Formula; Symmetry; Theory; Lowest ω_opt(Γ) (< 0 if imaginary) [cm^-1]
cubic Ti5Cu3; Im-3m, #229; PET-OMAD-S (machine-learned potential); -61.69